DFT results

C8H8CuN2O6 (space group P21/c) / DFT-HSE06 / theoretical band gap: 4.5 eV
Hf2TiZn5 (space group I4/mmm) / DFT-r2SCAN / states at the Fermi level per eV per atom of its element (Hf 5d): 0.73 / states at the Fermi level per eV per atom of its element (Ti 3d): 0.80 / states at the Fermi level per eV per atom of its element (Zn 3d): 0.010
Fr3RhF6 (space group Fm-3m) / DFT-r2SCAN / field gradient Vzz (Rh): 0.00 ×10²¹ V/m² / field gradient Vzz (F): 13.0 ×10²¹ V/m² / field gradient's asymmetry (F): 0.00
Sc2CO (space group R-3m) / DFT-HSE06 / theoretical least direct gap: 1.00 eV / theoretical band gap with spin-orbit coupling: 0.38 eV / theoretical least direct gap with spin-orbit coupling: 1.00 eV
PbOs2O2Cl6 (space group Immm), 189Os Mössbauer spectrum / r2SCAN+rVV10 / isomer shift against a source of ¹⁸⁹Ir (Os): 0.92 mm/s
ZrTaFe (space group Amm2) / DFT-r2SCAN / mean Bader charge (Zr): 1.26 e / mean Bader charge (Ta): -0.34 e / mean Bader charge (Fe): -0.92 e
Tl3Nd2YTe6 (space group C2/m) / r2SCAN+rVV10 / mean Bader basin volume (Tl): 32.1 Å³ / mean Bader basin volume (Nd): 21.5 Å³ / mean Bader basin volume (Y): 16.8 Å³ / mean Bader basin volume (Te): 44.6 Å³
WPd6Au (space group P4/mmm) / DFT-r2SCAN / absorption of a small sphere in water (400 to 700 nm): 9.4 μm²/μm³ / absorption of a small sphere in water (700 to 1350 nm): 2.2 μm²/μm³
VAs (space group Cmcm) / DFT-r2SCAN / shear modulus: 79.3 GPa / Young's modulus: 191 GPa / Poisson ratio: 0.21 / density: 6.39 g/cm³ / hydrostatic bulk modulus: 102 GPa / universal anisotropy index: 1.3; vs experimental value: VAs (Pnma): density 6.28 g/cm³
Zr4ZnSb (space group P4/mcc) / DFT-r2SCAN / nearest neighbours (Sb–Sb): 2.84 Å / nearest neighbours (Zn–Zn): 2.84 Å / nearest neighbours (Zr–Zn): 2.86 Å
Ba3(BO3)As (space group P63/mmc) / GW (G₀W₀@r2SCAN) / theoretical band gap: 3.0 eV
RaHf(AsO4)2 (space group C2/m) / DFT-r2SCAN / electron density of states mass: 0.47 m_e / effective density of conduction states at 300 K: 8.1e+18 per cm³ / distance to the next conduction band: 0.88 eV / hole mass: 3.4 m_e / hole density of states mass: 6.9 m_e / effective density of valence states at 300 K: 4.5e+20 per cm³
LaRuZn (space group P-62m) / DFT-r2SCAN / reflectance (450 nm): 59 % / reflectance (550 nm): 65 % / reflectance (633 nm): 67 % / reflectance (650 nm): 67 %
Cu3Ag (space group P-1) / DFT-r2SCAN / colour CIELAB (L*): 86 / colour CIELAB (a*): 1 / colour CIELAB (b*): 10 / colour CIELAB (C*): 10
CaPd2Ag10 (space group Fmmm) / DFT-r2SCAN / states at the Fermi level: 0.30 per eV per atom
Fe7(AsO4)6 (space group P-1) / r2SCAN+U / electron mass (along c): 30 m_e